Formula; Case; Functional; Remark; Log10 of the reaction probability per collision from the gas (300 °C, if the layer doesn't block it)
reaction N2H4* → 2 NH2* on Ru(10-15) precovered with 1.2 dmpd per nm²; 1.69 nm² cell, dmpd: 2,4-dimethylpentadienyl; harmonic transition-state theory on r²SCAN+rVV10//rev-vdW-DF2; "the same calculation in rev-vdW-DF2 missed its lab check on clean surfaces' barriers; any barrier to entering the layer is left out"; 0.0